| formula | system | method | remark | result |
|---|---|---|---|---|
| freestanding HfO2 membrane with (110) faces and 6 cation layers, derived from the tetragonal P42/nmc polymorph | indexed with a = 3.6 Å, b = 3.6 Å, c = 5.2 Å, 1 × (O → 2 F) per 26 Å² surface cell on each side | one-shot HSE06 on r2SCAN+rVV10 orbitals and geometries | not checked against measurements; it may have no barrier to the lower form; only metastable | surface energy γ (mean of both faces, relative to the crystal and free HF and H2O at 0 K) 0.3 J/m2; total energy referenced to the monoclinic (P21/c) bulk crystal and isolated HF and H2O at T = 0 K 242.1 meV per cation |
| free-standing (-101) slab of monoclinic (P21/c) Hf0.5Zr0.5O2 with 8 cation layers | alternating Hf and Zr planes, -1.5% biaxial strain, clean surfaces | HSE06 on r2SCAN+rVV10 geometries | not checked against measurements | surface energy γ (mean of both faces, relative to the equally strained crystal) 1.4 J/m2; energy relative to the unstrained bulk monoclinic (P21/c) phase 375.9 meV per cation; ΔE_bulk of the parent crystal at the same strain vs. the strain-free m-phase (P21/c) 11.9 meV per cation; vacuum-level difference ΔE_vac between the two sides (absolute value) 0.01 eV |
| antipolar o-ZrO2 (001) film (Pbca, freestanding, 4 cation layers thick) | orientation given in the axes of a 10.1 × 5.3 × 5.1 Å cell, both faces clean | r2SCAN on r2SCAN+rVV10 geometries | not checked against measurements; it may have no barrier to the lower form; only metastable | surface energy γ (mean of both faces) 1.8 J/m2; energy with respect to the bulk monoclinic (P21/c) phase 768.0 meV per cation; vacuum-level difference ΔE_vac between the two sides (absolute value) 0.00 eV |